r2SCAN meta-GGA predicts that an O atom (bonded to 1 In and 2 Ga; 3.38 Å from the defect) at an O vacancy (charge +2; the missing O was bonded to 1 Ga and 3 Zn; nearest metals Zn at 2.1 Å, Zn at 2.4 Å, Ga at 2.5 Å, Ga at 2.9 Å and Zn at 3.2 Å) in amorphous In-Ga-Zn oxide (In:Ga:Zn = 1:3:6) (remark: not checked against measurements; a learned potential made the glass; the structure isn't a minimum in HSE06; includes a lasting rearrangement of the glass; without the cell's charged background, about 0.2 eV higher per unit of positive charge; with the core hole its sign may differ) has an initial-state O 1s binding-energy shift (relative to its element's mean in the defect-free film) of 0.38 eV and an initial-state O 1s binding-energy shift (relative to the same atom without the defect) of -0.17 eV.

r2SCAN meta-GGA predicts that an O atom (bonded to 2 In and 2 Zn; 3.68 Å from the defect) at interstitial H (charge -1; as H on metal; nearest metals Ga at 1.8 Å, In at 1.8 Å, Zn at 2.5 Å, In at 2.8 Å and Ga at 2.8 Å) in a-InGaZnO (In:Ga:Zn = 4:2:3) (remark: not checked against measurements; a learned potential made the glass; usually not the lowest form at this charge; without the cell's charged background, about 0.2 eV higher per unit of positive charge; with the core hole its sign may differ) has an initial-state O 1s binding-energy shift (relative to its element's mean in the defect-free film) of 0.30 eV and an initial-state O 1s binding-energy shift (relative to the same atom without the defect) of 0.04 eV.